First-principles data

free-standing single layer of 1T-ZrSe2 with one adsorbed nitrogen atom by hybrid DFT (HSE06) → most positive stable charge state 1 e, lowest stable charge state 0.00 e
OH-covered monoclinic HfO2(-111) (2.3 terminal OH nm⁻², 2.3 bridging OH nm⁻²), band of the antisymmetric Si-Cl stretch of Cl bonded to Hf and Si (mixed with the antisymmetric Hf-O stretch of O bonded to three Hf and Si; one mode per cell) at the reacting site after the step O-H* + Si2Cl6 → O-Si(SiCl3)Cl2* + HCl (SiCl3 = trichlorosilyl), simulation cell of 1.3 nm² by rev-vdW-DF2 (remark: such values missed their lab check in r2SCAN+rVV10; the product may have lower forms) → ω_harm 386 cm^-1
α-cristobalite SiO2(101) with 4.9 single silanols per nm², reaction O-ZnMe* + H → O-Zn* + CH4 (ligand's removal by a hydrogen atom; following O-H* + ZnMe2 → O-ZnMe* + CH4; the grafted Zn is bonded to one O of the surface), 1.63 nm² cell by ωB97M-V//r2SCAN+rVV10 (remark: not checked against measurements) → binding energy before reaction (negative if bound) 0.05 eV, overall reaction energy, from separated reactants to separated products -1.45 eV, energy change from separated reactants to products still adsorbed on the surface -1.59 eV, desorption energy of the gaseous product 0.14 eV
HfSiO4 in I41/amd, B on Si's site, net spin 2 μB at charge +1 and 1 μB at charge 0 by DFT (r2SCAN) (remark: the same atoms are lower as another defect; one charge would lose its carrier to a band; such values missed their lab check) → 1D effective phonon energy ħΩ, charge +1, +1/0 CCD 21 meV, Franck–Condon shift dFC in charge state 0, from the geometry of charge state +1 0.75 eV, electron–phonon coupling strength (Huang–Rhys factor) in charge state 0, from the geometry of charge state +1 20, 1D effective phonon energy ħΩ, charge 0, +1/0 CCD 27 meV, PL band width W(0 K) for electron capture by the +1 state 0.50 eV
hexagonal BN, boron-site magnesium (MgB), at the measured lattice, charge +1, spin 1, about C3v symmetry, nucleus: N with 3 B at 1.44 to 1.45 Å, 2.42 Å from the atom with the most spin, mean of 6 alike by hybrid DFT (HSE06) → isotropic ¹⁴N hfcc 3.44 MHz, dipolar hyperfine coupling T of ¹⁴N (A∥ = A_iso + 2T) 1.14 MHz, quadrupolar coupling constant CQ for nitrogen-14 0.20 MHz, asymmetry of the EFG tensor 0.78, local spin population from Voronoi analysis 0.037 electrons, integrated s spin density inside the atomic PAW sphere 0.003 electrons
w-AlN, germanium–silicon complex (GeAl–SiAl), charge -1, spin 1/2, about Cs symmetry, nucleus: Al with 4 N at 1.87 to 1.90 Å, 5.12 Å from the atom with the most spin, mean of 2 alike by r2SCAN on HSE06 geometries (remark: this charge is never the stable one; the isotropic part lacks core polarization) → ²⁷Al isotropic hyperfine coupling constant 19.2 MHz, b(²⁷Al) = (A∥ − A_iso)/2 1.16 MHz
amorphous In-Ga oxide (In:Ga = 2:1), In atom (with a share of the trapped electrons; neighbours O at 2.09, 2.13 and 2.23 Å; nearest metal In at 2.83 Å; 3.17 Å from the defect) at interstitial H (charge -1; as a hydroxyl; nearest metals In at 2.8 Å, In at 2.9 Å, Ga at 2.9 Å, In at 3.0 Å and In at 3.1 Å) by HSE06 on r2SCAN geometries (remark: such values missed their lab check, which had only other elements; a learned potential made the glass; metals trap two of the electrons, and in HSE06 such forms are almost never as stable as charge +1; includes a lasting rearrangement of the glass) → C_Q(¹¹⁵In) -398 MHz, asymmetry ηQ of the quadrupole coupling tensor 0.41
addition of C6H6O2 to [VO2(OH)2]⁻ in water to give [VO(C6H4O2)(OH)2(H2O)]⁻, ligand, in any protonation state: catecholate by DLPNO-CCSD(T)/CBS//B3LYP-D4 plus ωB97M-V/SMD solvation with no outer waters (remark: not checked against measurements, and ωB97M-V/SMD's mean absolute error on binding constants is 9.3 log units; a large T1 diagnostic) → log10 equilibrium constant (25 °C) -5.5
amorphous In-Ga-Zn oxide (In:Ga:Zn = 2:3:1), Ga atom (bonded to 4 O; to 5 O without the defect; 3.01 Å from the defect) at interstitial H (charge -1; as H on metal; nearest metals Ga at 1.9 Å, In at 1.9 Å, Ga at 3.0 Å, Ga at 3.2 Å and Ga at 3.3 Å) by HSE06 on r2SCAN geometries (remark: such values missed their lab check; a learned potential made the glass; usually not the lowest form at this charge) → gallium-71 quadrupolar coupling C_Q -7.8 MHz
wurtzite GaN, boron–lithium complex (BGa–LiGa), M_tot = 1 μ_B at q = +1, M_tot = 0 μ_B at q = 0, metastable state at q = +1 by DD-r2SCAN (remark: the same atoms are lower as another defect; such barriers missed their lab check, and real ones can be far lower) → classical e⁻ capture barrier (CCD curve crossing, q_initial = +1) 1.53 eV
the reaction SiH2Cl2* → SiH2Cl* + Cl* on Ni/Si-terminated NiSi(111) precovered with 1.7 CH2CHCH2 per nm², 1.16 nm² cell by harmonic transition-state theory on RPBE//rev-vdW-DF2 (remark: the saddle is mainly another motion than the bond's breaking; the reactant is unbound in this method, so this means little) → log10(kf/s⁻¹) at 200 °C 7.6, log10(kf/s⁻¹) at 300 °C 8.2, log10(kf/s⁻¹) at 400 °C 8.7
CH3(ads) on RuAl(100) (Al-term., 11.2 CO/nm² preadsorbed), A = 1.07 nm² by rev-vdW-DF2 (remark: this method missed its lab check on clean surfaces; the layer rearranges into a higher form than its reference, and a lower one may exist) → Ead (negative = bound) -1.07 eV, shift in adsorption energy vs. the clean surface (positive if weaker) 1.29 eV
cyclo[CH(SiI)CHCHCHCH]* → cyclo[CH(Si)CHCHCHCH]* + I* on the Si/Ti-terminated C54-TiSi2(131) surface (axes a < b < c) by harmonic transition-state theory on r2SCAN+rVV10//rev-vdW-DF2 (remark: the same calculation in rev-vdW-DF2 missed its lab check on barriers) → log10(kf/s⁻¹) at 200 °C 8.2, log10(kf/s⁻¹) at 300 °C 8.9, log10(kf/s⁻¹) at 400 °C 9.4, 300 °C reverse rate constant per site at unit coverages, log10(k/s⁻¹) 0.4
amorphous In-Zn oxide (In:Zn = 1:1), O atom (of a hydroxyl; neighbours Zn at 1.98 Å (which has 3 O), In at 2.30 Å (6 O), Zn at 2.40 Å (5 O); H at 0.991 Å; 0.99 Å from the defect) at interstitial H (charge -1; as a hydroxyl; nearest metals Zn at 2.3 Å, In at 2.5 Å, Zn at 2.5 Å, Zn at 2.7 Å and In at 3.0 Å) by DFT (r2SCAN) (remark: such values missed their lab check; a learned potential made the glass; it may ionize in a larger cell; metals trap two of the electrons, and in HSE06 such forms are almost never as stable as charge +1; includes a lasting rearrangement of the glass) → NQCC C_Q for ¹⁷O 5.22 MHz, asymmetry ηQ of the quadrupole coupling tensor 0.68
cyclo[C(CH2)CHCHCHCH] ring on Al-terminated D0₂₃-structured ZrAl3(110) by detailed balance with unit sticking on r2SCAN+rVV10//rev-vdW-DF2 (remark: the same calculation in rev-vdW-DF2 missed its lab check on binding energies) → base-10 logarithm of the desorption rate constant in s⁻¹ at 200 °C -4.8, base-10 logarithm of the desorption rate constant in s⁻¹ at 300 °C -1.0, base-10 logarithm of the desorption rate constant in s⁻¹ at 400 °C 1.6
bare Ir(111) slab, O atom (bonded to C and Ir, and to Ir of the surface; one of 3 alike) of intact adsorbed Ir(acac)3, θ = 0.63 nm⁻² by r2SCAN ΔSCF on r2SCAN+rVV10 geometries (remark: not checked against measurements) → core-level O 1s binding-energy shift (relative to O bonded to C and Ir in gaseous Ir(acac)3, after adding the adsorbate-free surface's work function) -0.16 eV, initial-state part of the O 1s shift (relative to O bonded to C and Ir in gaseous Ir(acac)3, after adding the adsorbate-free surface's work function) 2.23 eV, final-state (screening) part of the O 1s shift (relative to O bonded to C and Ir in gaseous Ir(acac)3, after adding the adsorbate-free surface's work function) -2.39 eV
process e⁻ + MoCl5(SH) → MoCl5 + SH⁻ (dissociative attachment, gas phase) by CCSD(T)//ωB97X-D3(BJ) (remark: not checked against measurements; some of this molecule's thresholds have a large triples correction) → thermodynamic threshold energy at 0 K -1.40 eV
cubic Y2O3, hafnium–zirconium complex (HfY–ZrY), charge +1, spin 1/2, on the Y site with 6 O at a mean 2.28 Å and the Y site with 6 O at a mean 2.28 Å, about C1 symmetry, nucleus: O with 4 Y at 2.23 to 2.30 Å, 4.45 Å from the atom with the most spin by r2SCAN on HSE06 geometries → quadrupolar coupling constant χ of oxygen-17 -0.82 MHz, local spin population from Voronoi analysis 0.054 electrons
dissociation of adsorbed Rh(CH2CHCH2)3 into adsorbed Rh(CH2CHCH2)2(CH2CHCH) and H on O-precovered Rh(111) (10.2 O atoms per nm²), A = 1.57 nm² by rev-vdW-DF2 (remark: this method missed its lab check on clean surfaces' barriers; the clean surface was searched harder than the layer; it binds differently on the clean surface) → ΔEa,app (covered − clean), with gas-phase reference states -0.01 eV
diamond cubic Si in Fd-3m, aluminum–tellurium complex (AlSi–TeSi), charge 0, spin 1/2, about C3v symmetry, nucleus: Al with 3 Si at 2.40 Å and 1 Te at 2.69 Å, part of the defect, 4.27 Å from the atom with the most spin by PBEsol on HSE06 geometries (remark: the cell is far too small for this state; the isotropic part lacks core polarization) → ²⁷Al isotropic hyperfine coupling constant 6.93 MHz, b(²⁷Al) = (A∥ − A_iso)/2 1.35 MHz
CO adsorbed on Al/Cu-terminated η2-CuAl(001) (axes b < c < a) by r2SCAN+rVV10//rev-vdW-DF2 (remark: the same calculation in rev-vdW-DF2 missed its lab check) → Ead (negative = bound) -0.79 eV, reaction energy to form it from the gases CH4, H2O and H2 2.28 eV
aqueous scission of the Si-Si bond in SiH(OH)-Si by water, assisted by H3PO4, on the edge of a 10-atom silicon cage terminated with H, a cluster model of Si (100), associative attack at 1 molar etchant, with 3 more water molecules included explicitly by r2SCAN-D4/SMD//B3LYP-D4 (remark: this method missed its lab check) → maximum Gibbs energy rise from the reactants or any minimum to a later transition state at 25 °C 92.8 kJ/mol, base-10 logarithm of the per-bond Eyring rate in s⁻¹ at 25 °C and an etchant concentration of 1 mol L⁻¹ -3.5
reaction Al(C2H5)3* → Al(C2H5)2* + C2H5* on Al/Ni-terminated NiAl(110) precovered with 2.4 dmap per nm², 1.64 nm² cell, dmap: 1-dimethylamino-2-propoxide by optB88-vdW//rev-vdW-DF2 (remark: the same calculation in rev-vdW-DF2 missed its lab check on clean surfaces' barriers; the layer has a lower arrangement that the search missed; the saddle has no imaginary mode on a rigid slab; it binds differently on the clean surface; the clean surface's cell may differ in width) → ΔEa,app (covered − clean), with gas-phase reference states 0.90 eV
pristine (-111) facet of m-ZrO2, surface O atom (bonded to 2 Zr, and to C of the adsorbate; level with the adsorbate-free surface's top heavy atom) beside intact adsorbed CF3COOH, θ = 0.75 nm⁻² by r2SCAN ΔSCF on r2SCAN+rVV10 geometries (remark: its lab check passed, but had no case like this; at best metastable, as a reacted form is lower; a bond of the surface opens) → binding energy Eb of the oxygen 1s level with respect to the vacuum level of the surface without adsorbates (calibrated to one measured line) 536.84 eV, binding energy offset of the oxygen 1s photoemission peak from the substrate's own peak 1.69 eV, initial-state part of BE(O 1s) − BE(substrate O 1s) 0.87 eV, O 1s core-level shift from the substrate line (final-state part only) 0.82 eV
amorphous In-Zn oxide (In:Zn = 1:5), O atom (bonded to 1 In and 3 Zn; 2.60 Å from the defect) at an O vacancy holding two H (charge +2; as one H on metal and a hydroxyl; the missing O was bonded to 2 In and 2 Zn; nearest metals Zn at 1.8 Å, In at 2.4 Å, In at 2.4 Å, Zn at 2.8 Å and Zn at 3.6 Å) by DFT (r2SCAN) (remark: such values missed their lab check; a learned potential made the glass) → NQCC C_Q for ¹⁷O 2.38 MHz, asymmetry ηQ of the quadrupole coupling tensor 0.56
AuAl2 in Fm-3m, aluminum-site platinum (PtAl) by optB86b-vdW on r2SCAN geometries (remark: not checked against measurements) → solution energy of Pt relative to bulk Pt and bulk Al 0.47 eV
single Cd atom on freestanding 1H-MoTe2 monolayer with an Te divacancy formed by removing the top and bottom Te atoms of one column by RPBE on r2SCAN+rVV10 geometries (remark: the same calculation in r2SCAN+rVV10 missed its lab check; may not be converged) → saddle-point energy for permeation relative to the free atom 1.34 eV, transition-state energy of through-layer migration, adatom on the pristine layer as reference 1.20 eV
SiC in P6_3mc, C vacancy at the Si core of the vacancy-type Frank partial dislocation, 4H, 1/4[0001] Burgers vector, ⟨11-20⟩ line, (0001) fault, lowest core configuration found, one defect per 12.3 Å of dislocation line by DFT (r2SCAN) (remark: this method missed its lab check in Si; may include the metastable core's own relaxation) → dislocation binding energy for a Fermi level 0.57 eV above the valence band maximum, positive if attractive 1.89 eV, dislocation binding energy for a Fermi level 1.74 eV above the valence band maximum, positive if attractive 2.99 eV
rutile SnO2 in P4_2/mnm, fluorine–indium complex (FO–InSn), charge +1, spin 1/2, about Cs symmetry, nucleus: Sn with 6 O at 2.04 to 2.09 Å, 4.79 Å from the atom with the most spin, mean of 2 alike by DD-PBE0 on HSE06 geometries → local spin population from Voronoi analysis 0.000 electrons
C-doped Si3Ge (P-4m2, 1.04% of Si sites substituted, 3.8×10²⁰ cm⁻³), ordered alloy, periodic array of neutral dopants, site next to 4 Si, undoped r2SCAN lattice, site symmetry -42m, no SOC by LAK on r2SCAN geometries (remark: not checked against measurements) → calculated intrinsic band gap of the host material 0.928 eV
conversion of cyclo[C(CH3)N(CH3)SiHN(CH3)]* into SiHN(C(CH3)(NCH3))(CH3)* on cobalt(0001) by rev-vdW-DF2 (remark: not checked against measurements) → reaction energy with each species adsorbed separately -0.01 eV
α-Al2O3 in R-3c, As on O's site by r2SCAN with HSE06 band edges (remark: an unsure finite-size correction; the host's gap may be too narrow; this method missed its lab check) → ε(5+/4+) − Ev 2.28 eV, Ec − ε(5+/4+) 5.83 eV, ε(4+/3+) − Ev 3.10 eV, Ec − ε(4+/3+) 5.01 eV